Simulation summary

Compound & Symmetry & System & Method & Remark & Result \\
\hline
SiGe$_{3}$ & P$\bar{4}$m2 & - & GFN1-xTB (tight binding) & - & atomic volume 24 Å^3/atom \\
GeBi$_{3}$SbTe$_{7}$ & P3m1 & - & LDA & doubtful: the gap is so narrow that the bands may be inverted & average electron effective mass 0.10 m_e \\
zirconium ditelluride & - & 2D form & WC & - & electronic DOS in a window of about ±0.2 eV centered on the Fermi energy 0.330 states/eV per atom \\
AlB5N6 & Cm & +0.8% biaxial strain in the (001) plane & LDA & - & calculated lowest direct band-gap energy E$_{dir}$ 5.501 eV \\